Computed values

compound & case & theory & remark & In 3d XPS binding-energy shift from the element's average in the defect-free film (mean over 50 In-occupied sites) [eV] & In 3d binding energy minus its mean value in the defect-free film (minimum over 50 In sites) [eV] & XPS binding-energy shift of In 3d from the indium average in the defect-free film (highest value among 50 sites where the probed atom is In) [eV] & In 3d ⟨ΔE_b⟩ over the 14 sites with bonds to 3 O (zero at the mean In binding energy of the film without defects) [eV] & In 3d ⟨ΔE_b⟩ over the 22 sites with bonds to 4 O (zero at the mean In binding energy of the film without defects) [eV] & mean core-level binding-energy shift ΔE_B of In 3d (4 sites bonded to 4 O and 1 H, zero at the In average of the defect-free film) [eV] \\
\hline
am-InGaZnO₄ & metal with a share of the trapped electrons at an O vacancy holding one H (charge -1; with two electrons trapped on metals) & LAK ΔSCF on r2SCAN geometries & not checked against measurements; a learned potential made the glass; without the cell's charged background, about 0.2 eV higher per unit of positive charge; most sites may ionize in a larger cell; some sites aren't minima in HSE06; some sites include a lasting rearrangement of the glass; most sites are probably less stable than at charge +1 & -0.46 & -1.22 & 0.44 & -0.37 & -0.53 & -0.56 \\